DFT results

Q: What does PBEsol ΔSCF on r2SCAN+rVV10 geometries give for a Si atom (in SiH3; bonded to 3 H, and to O of the surface) of reacted SiH3Cl (split into SiH3 (on O) and Cl (on Hf)) on amorphous HfO2 with 6.7 OH per nm² (coverage 0.84 per nm²) (remark: not checked against measurements; one small patch, and a learned potential made the glass; other products may be lower)?
A: The ΔBE(Si 2p3/2) vs. Si bonded to 3 H and Cl in SiH$_3$Cl(g) is -2.25 eV.